formula; space group; case; theory; remark; result
Si; Fd-3m; cleavage fracture along a (111) sheet of N_i defects, 1.95 N per nm² or 1 per 4 primitive cells of the plane, neutral cell, cut between atomic planes 2.36 Å apart, with N on the relaxed surface after cleaving; r2SCAN meta-GGA; "may depend on the slab's thickness; on a k-mesh that may miss the band edges"; theoretical band gap of the slab (with its surface states) 0.35 eV
aminated monoclinic HfO2(001), with 3.8 bridging NH2 and 3.8 bridging OH per nm²; -; recoil ejection of OH from the surface, kick along the outward normal to the group OH as a whole, which has 2 O-Hf bonds to the surface and whose O lies 1.69 Å below the highest atom, 1.06 nm² cell at 0 K; r2SCAN meta-GGA; on a coarse k-mesh that may miss the band edges; theoretical band gap of the slab (before the kick) 4.31 eV
NH2/NH-terminated β-Si3N4(0001) (6.0 and 6.0 nm⁻², respectively); -; recoil ejection of NH from the surface, kick along the outward normal to the group NH as a whole, which has 2 N-Si bonds to the surface and whose N lies 2.35 Å below the highest atom, 1.50 nm² cell at 0 K; r2SCAN meta-GGA; on a coarse k-mesh that may miss the band edges; theoretical band gap of the slab (before the kick) 4.03 eV
p(2×2) buckled-dimer model of the bare Si0.5Ge0.5(100) surface; -; recoil ejection of Si from the surface, kick 25° from the outward normal at a random open azimuth to the Si atom, which has 3 Si-Ge bonds to the surface and lies 0.88 Å below the highest atom, 1.22 nm² cell at 0 K; r2SCAN meta-GGA; on a coarse k-mesh that may miss the band edges; theoretical band gap of the slab (before the kick) 0.58 eV